{"compound": "cubic intermetallic Ga₃PtAg₁₂", "space_group": "Im-3m", "method": "DFT (r2SCAN)", "average volume per atom [Å³/atom]": 16.8}
{"compound": "trigonal intermetallic La₆RhCo₂", "space_group": "P-31m", "system": "(11-20) facet, film 3.5 angstroms in thickness", "method": "DFT (r2SCAN)", "surface energy σ [J/m^2]": 0.86}
{"compound": "SrAgBi", "space_group": "F-43m", "system": "(110) surface, 10.0 Å film", "method": "DFT-PBEsol", "E_vac − E_VBM [eV]": 3.78}
{"compound": "orthorhombic intermetallic Ca₆RhPt", "space_group": "Amm2", "method": "r2SCAN+SOC", "DOS within ~0.4 eV of EF [states/eV per atom]": 0.563}
{"compound": "monoclinic intermetallic Hf₃CuGa₃", "space_group": "C2/m", "system": "Ta-on-Hf substitution (Ta_Hf) (9-fold site), on 1 of 18 sublattice sites", "method": "DFT-PBEsol", "DOS within ~0.4 eV of EF [states/eV per atom]": 0.562}
{"compound": "Ca2Pt4Zn3Sn", "space_group": "P-4m2", "system": "Al substituting for Zn (5-fold site), 1 in 12", "method": "DFT-PBEsol", "substitution energy [eV]": -1.18}
{"compound": "trigonal intermetallic Fe₂Ga₃", "space_group": "P-3m1", "method": "optB86b-vdW", "remark": "doubtful: it includes the strain energy of another functional's geometry", "enthalpy of formation [eV/atom]": -0.15}
{"compound": "tetragonal intermetallic Ti₄IrCo", "space_group": "P4/mmm", "method": "PBEsol+DMFT", "largest long-lived d-shell local moment in the paramagnetic state [μB]": 0.296, "maximum instantaneous local moment of a d shell [μB]": 1.647}
{"compound": "tetragonal CdSiP₂ (cadmium silicon diphosphide)", "space_group": "I-42d", "system": "Gd-on-Cd substitution (Gd_Cd), on 1 of 8 sublattice sites", "method": "PBEsol+SOC", "remark": "doubtful", "M_tot per cell [μB]": 7.271, "maximum local spin moment [μB]": 6.713, "largest absolute orbital contribution to an atom's magnetic moment [μB]": 0.248}
{"compound": "Y8Co3CuS4", "space_group": "Cm", "method": "MACE-MPA-0 (machine-learned potential)", "average volume per atom [Å³/atom]": 21.2}
{"compound": "intermetallic InSn₃", "system": "slab cut parallel to the (0001) plane, around 11 Å in thickness", "method": "DFT-PBEsol", "remark": "doubtful", "DOS within ~0.2 eV of EF [states/eV per atom]": 0.505}
{"compound": "monoclinic yttrium silver sulfide YAgS₂", "space_group": "C2/m", "system": "(100) facet, film 13.0 angstroms in thickness", "method": "DFT-PBEsol", "surface energy σ [J/m^2]": 0.38}
{"compound": "rhombohedral AtBaBiSr", "space_group": "R3m", "method": "PET-MAD-S 1.6 (machine-learned potential)", "enthalpy of formation [eV/atom]": -1.48}
{"compound": "orthorhombic scandium gallium nitride Sc₇Ga₃N₂", "space_group": "Cmmm", "system": "neutral Sc vacancy (V_Sc) (site 1 of 4), 24-atom supercell", "method": "hybrid DFT (HSE06)", "DOS within ~0.4 eV of EF [states/eV per atom]": 0.360}
{"compound": "rhombohedral indium gallium aluminum nitride InGa₂Al₄N₇", "space_group": "R3m", "system": "neutral N vacancy (V_N) (site 4 of 7), 42-atom cell, μi = μi(pure element)", "method": "optB88-vdW", "remark": "doubtful: it includes the strain energy of another functional's geometry", "E_f [eV]": 4.89}
{"compound": "monoclinic barium gallium oxide BaGa₄O₇", "space_group": "C2/c", "system": "F-on-O substitution (F_O) (site 3 of 4), on 1 of 14 sublattice sites", "method": "hybrid DFT (HSE06)", "calculated widest gap in the density of states around EF [eV]": 3.633, "calculated ε(lowest unoccupied) − ε(highest occupied) [eV]": 0.000}
{"compound": "cubic intermetallic CoNiZn₂", "space_group": "Fm-3m", "system": "Fe-on-Ni substitution (Fe_Ni), on 1 of 8 sublattice sites", "method": "MACE-MPA-0 (machine-learned potential)", "substitution energy [eV]": 0.61}
{"compound": "tetragonal intermetallic Ir₄CoAl₅", "space_group": "P4/mmm", "system": "(110) facet, film 8.4 angstroms in thickness", "method": "PBEsol+DMFT", "largest long-lived d-shell local moment in the paramagnetic state [μB]": 0.308, "maximum instantaneous local moment of a d shell [μB]": 1.404, "quasi-particle mass in units of the bare band mass": 1.202}
{"compound": "Ti3C2O", "space_group": "C2/m", "system": "neutral Ti vacancy (site 2 of 2), 36-atom cell", "method": "DFT-PBEsol", "DOS within ~0.4 eV of EF [states/eV per atom]": 0.295}
{"compound": "rhombohedral intermetallic Ta₂NiAl₃", "space_group": "R-3m", "system": "Pb-on-Al substitution (Pb_Al), on 1 of 12 sublattice sites", "method": "optPBE-vdW", "DOS within ~0.4 eV of EF [states/eV per atom]": 0.513}
{"compound": "orthorhombic MnTe₂ (manganese ditelluride)", "space_group": "Cmcm", "system": "neutral Te vacancy (V_Te), 24-atom supercell", "method": "PBEsol+DMFT", "largest long-lived d-shell local moment in the paramagnetic state [μB]": 3.472, "maximum instantaneous local moment of a d shell [μB]": 3.642}
{"compound": "TiAl3-type Pd₃Ta", "system": "Sc-on-Pd substitution (Sc_Pd) (site 1 of 2), on 1 of 27 sublattice sites", "method": "DFT (r2SCAN)", "lattice constant a [angstrom]": 3.921, "c [angstrom]": 7.990, "mean dopant-site bond length (CN = 12) [angstrom]": 2.825, "volume change per atom [%]": 1.141}
{"compound": "cubic iron nickel rhodium sulfide FeNiRh₄S₈", "space_group": "F-43m", "method": "MS2", "remark": "doubtful: it includes the strain energy of another functional's geometry", "enthalpy of formation [eV/atom]": -0.43}
{"compound": "orthorhombic calcium platinum oxide Ca₂PtO₄", "space_group": "Pbam", "system": "(100) facet, film 14.3 angstroms in thickness", "method": "hybrid DFT (HSE06)", "average distance from each atom to its closest neighbor [angstrom]": 2.089, "z_max − z_min of the slab's atomic positions [angstrom]": 13.58, "shortest nearest-neighbor distance [angstrom]": 1.971}